DFT results

RbYbO2 (10-11) surface (No. 166), terminated by a half-occupied layer of Rb over O by r²SCAN => Δz of surface Rb (positive away from the slab center) 0.81 Å